Computed values

We ran RPBE ΔSCF on r2SCAN+rVV10 geometries on a surface Rh atom (bonded to 9 Rh, and to N of the adsorbate; 0.1 Å above the adsorbate-free surface's top heavy atom; one of 4 alike) beside reacted Sn(NMe2)4 (split into C6H18N3Sn (on Rh) and C2H6N (on Rh)) on clean Rh(111) surface (adsorption density 1.01 nm⁻²) (remark: its lab check passed, but had no case like this; other products may be lower) and found that its core-level Rh 3d5/2 binding energy (from the Fermi level, calibrated to one measured line) is 307.06 eV and its core-level Rh 3d5/2 binding-energy shift (relative to the substrate's own line) is -0.16 eV.